Simulation summary

According to r²SCAN, Au2Ag3Pd4 (space group No. 12) has a ħω_p of 5.17 eV, a r.m.s. Fermi speed of 7.33 ×10⁵ m/s, a ρλ of 14.1 ×10⁻¹⁶ Ω m², a minimum plasma energy ħω_p of 4.81 eV, a maximum plasma frequency of 5.43 eV and a figure of merit ρλ along the optimal transport axis of 12.7 ×10⁻¹⁶ Ω m².

At the r²SCAN level, VZrBa2S6 (space group No. 225) shows a ħω_p of 1.07 eV, a r.m.s. Fermi speed of 1.96 ×10⁵ m/s, a ρλ of 92.4 ×10⁻¹⁶ Ω m² and a transport spin polarization P_t of 77 %.

According to r²SCAN, TaNbC2 (space group R3m) has a ħω_p of 1.44 eV, a r.m.s. Fermi speed of 3.98 ×10⁵ m/s, a ρλ of 107 ×10⁻¹⁶ Ω m², a minimum plasma energy ħω_p of 0.86 eV, a maximum plasma frequency of 1.65 eV and a figure of merit ρλ along the optimal transport axis of 85.1 ×10⁻¹⁶ Ω m².

At the r²SCAN level, Rh6SrSiP3 (space group No. 187) shows a ħω_p of 3.14 eV, a r.m.s. Fermi speed of 3.53 ×10⁵ m/s, a ρλ of 19.3 ×10⁻¹⁶ Ω m², a minimum plasma energy ħω_p of 2.95 eV, a maximum plasma frequency of 3.23 eV and a figure of merit ρλ along the optimal transport axis of 18.7 ×10⁻¹⁶ Ω m².

At the r²SCAN level, ZnPt4Y2Si3 (space group No. 115) shows a ħω_p of 4.61 eV, a r.m.s. Fermi speed of 5.69 ×10⁵ m/s, a ρλ of 13.4 ×10⁻¹⁶ Ω m², a minimum plasma energy ħω_p of 3.20 eV, a maximum plasma frequency of 5.18 eV and a figure of merit ρλ along the optimal transport axis of 10.6 ×10⁻¹⁶ Ω m².

According to r²SCAN, RuMg2Ca (space group No. 63) has a ħω_p of 3.67 eV, a r.m.s. Fermi speed of 5.10 ×10⁵ m/s, a ρλ of 19.8 ×10⁻¹⁶ Ω m², a minimum plasma energy ħω_p of 3.16 eV, a maximum plasma frequency of 4.07 eV and a figure of merit ρλ along the optimal transport axis of 18.0 ×10⁻¹⁶ Ω m².

According to r²SCAN, In4Ca9 (space group No. 87) has a ħω_p of 1.88 eV, a r.m.s. Fermi speed of 2.36 ×10⁵ m/s, a ρλ of 35.9 ×10⁻¹⁶ Ω m², a minimum plasma energy ħω_p of 1.65 eV, a maximum plasma frequency of 1.99 eV and a figure of merit ρλ along the optimal transport axis of 32.7 ×10⁻¹⁶ Ω m².

At the r²SCAN level, La2CuZn16 (space group R3m) shows a ħω_p of 3.64 eV, a r.m.s. Fermi speed of 5.16 ×10⁵ m/s, a ρλ of 20.9 ×10⁻¹⁶ Ω m², a minimum plasma energy ħω_p of 3.60 eV, a maximum plasma frequency of 3.72 eV and a figure of merit ρλ along the optimal transport axis of 20.8 ×10⁻¹⁶ Ω m².

According to r²SCAN, SnAg3La4 (space group No. 139) has a ħω_p of 2.64 eV, a r.m.s. Fermi speed of 2.92 ×10⁵ m/s, a ρλ of 22.8 ×10⁻¹⁶ Ω m², a minimum plasma energy ħω_p of 2.56 eV, a maximum plasma frequency of 2.78 eV and a figure of merit ρλ along the optimal transport axis of 19.9 ×10⁻¹⁶ Ω m².

At the r²SCAN level, ordered BaPd2In1.5Ga0.5 (space group No. 115) shows a ħω_p of 4.02 eV, a r.m.s. Fermi speed of 5.22 ×10⁵ m/s, a ρλ of 17.2 ×10⁻¹⁶ Ω m², a minimum plasma energy ħω_p of 2.73 eV, a maximum plasma frequency of 4.53 eV and a figure of merit ρλ along the optimal transport axis of 13.3 ×10⁻¹⁶ Ω m².

At the r²SCAN level, AuLi2Sb (space group No. 216) shows a ħω_p of 1.56 eV, a r.m.s. Fermi speed of 5.62 ×10⁵ m/s and a ρλ of 119 ×10⁻¹⁶ Ω m².

According to r²SCAN, Ga3Zn2Ag6 (space group No. 166) has a ħω_p of 7.63 eV, a r.m.s. Fermi speed of 11.4 ×10⁵ m/s, a ρλ of 10.1 ×10⁻¹⁶ Ω m², a minimum plasma energy ħω_p of 7.25 eV, a maximum plasma frequency of 7.82 eV and a figure of merit ρλ along the optimal transport axis of 9.35 ×10⁻¹⁶ Ω m².

According to r²SCAN, Zr4AgN2 (space group Cmcm) has a ħω_p of 2.90 eV, a r.m.s. Fermi speed of 3.91 ×10⁵ m/s, a ρλ of 23.5 ×10⁻¹⁶ Ω m², a minimum plasma energy ħω_p of 2.41 eV, a maximum plasma frequency of 3.50 eV and a figure of merit ρλ along the optimal transport axis of 16.8 ×10⁻¹⁶ Ω m².

At the r²SCAN+U level, CuNiCoO4 (space group C2/m) shows a ħω_p of 1.70 eV, a r.m.s. Fermi speed of 2.38 ×10⁵ m/s, a ρλ of 41.6 ×10⁻¹⁶ Ω m², a minimum plasma energy ħω_p of 1.30 eV, a maximum plasma frequency of 1.90 eV and a figure of merit ρλ along the optimal transport axis of 34.1 ×10⁻¹⁶ Ω m².

According to r²SCAN, Ga3Hf10Sb3 (space group No. 189) has a ħω_p of 2.57 eV, a r.m.s. Fermi speed of 3.48 ×10⁵ m/s, a ρλ of 27.3 ×10⁻¹⁶ Ω m², a minimum plasma energy ħω_p of 2.23 eV, a maximum plasma frequency of 3.14 eV and a figure of merit ρλ along the optimal transport axis of 19.2 ×10⁻¹⁶ Ω m².

At the r²SCAN level, SnPdNd (space group No. 189) shows a ħω_p of 2.51 eV, a r.m.s. Fermi speed of 4.14 ×10⁵ m/s, a ρλ of 33.0 ×10⁻¹⁶ Ω m², a minimum plasma energy ħω_p of 2.17 eV, a maximum plasma frequency of 3.09 eV and a figure of merit ρλ along the optimal transport axis of 21.3 ×10⁻¹⁶ Ω m².